Computed values

With DFT-HSE06, we obtain for a Si atom occupying an Al lattice site (SiAl) in barium aluminum borate difluoride (BaAl(BO$_3$)F$_2$) (space group P$\bar{6}$2c) a (1-/1+) level relative to the valence band maximum of 6.42 eV and a (1-/1+) level's depth below the conduction band minimum of 1.89 eV.
Calculations on AgCrF6 (space group P-1) with r2SCAN+U+rVV10 yield a formation energy relative to the convex hull of 0.0 meV per atom and a density ρ of 4.59 g/cc.